Calculated properties

According to G0W0@ωB97X-D3(BJ)//ωB97X-D3(BJ), gaseous InCl2(dmp) (name: dichloro(3-dimethylaminopropyl)indium) (remark: not checked against measurements) has a vertical ionization energy from occupied level 26 (counted from the HOMO, degenerate levels as one) of 29.8 eV.